Simulation summary

| crystal | system | functional | remark | total spin-up minus spin-down population of the O atoms [electrons] | total spin-up minus spin-down population of the Si atoms [electrons] |
|---|---|---|---|---|---|
| low quartz (silica) | V_O defect, -1 charge state, S = 1/2, symmetry close to C1 | DD-PBE0 on HSE06 geometries | a lower, rearranged state exists | 0.31 | 0.69 |